Computed values

According to ωB97M-V/SMD//B3LYP-D4 with no outer waters, the aqueous conversion of [Ce(C6H8N3O2)(H2O)7]²⁺ (tricapped trigonal prismatic, doublet, ligand bound by 1 amine N and 1 carboxyl O, protonated at ring N) to [Ce(C6H8N3O2)(H2O)6]²⁺ (tricapped trigonal prismatic, doublet, ligand bound by 1 amine N, 1 carboxyl O and 1 ring N, protonated at ring N) (balanced by liquid water; ligand, in any protonation state: L-histidinate) (remark: not checked against measurements) has a ΔG⦵ at 25 °C of -10.1 kJ mol⁻¹.
According to r²SCAN+rVV10, the etch reaction Mo(s) + 2 CO(g) → Mo(CO)2(g) of Mo (bulk) (Im-3m) (remark: not checked against measurements) has an overall ΔE per removed atom of 3.14 eV.
At the r²SCAN+rVV10 level, a surface Zr atom (bonded to 6 O, and to O of the adsorbate; 1.8 Å below the adsorbate-free surface's top heavy atom) beside the adsorbed product of the step O-Zr(C5H5)(NMe2)2* + O3 → O-Zr(C5H5)(NMe2)(NMeCH2-OOOH)* (earlier: ZrCp(NMe2)3 binds at O-H and loses NMe2 as HNMe2) on hydroxylated m-ZrO2(-111) at a bridging OH coverage of 4.5 nm⁻² (coverage 0.75 per nm²) (remark: the product may have lower forms) shows a Zr-O bond length (min) of 2.03 Å, a Zr-O bond length (max) of 2.22 Å and a distance from surface Zr to the bonded O atom of the adsorbate of 2.45 Å.
At the DD-PBE0 on HSE06 geometries level, the Al-Al pair (Al_Hf–Al_Hf) in ordered Hf0.5Zr0.5O2 (#7) (polar orthorhombic phase, Hf and Zr in alternate (001) planes, charge -1, spin 1/2, about C1 symmetry, nucleus: Zr with 7 O at 2.05 to 2.35 Å, 3.52 Å from the atom with the most spin) (remark: this charge is never the stable one; the isotropic part lacks core polarization) shows a b(⁹¹Zr) (axial hf coupling, A∥ = a + 2b) of -0.35 MHz.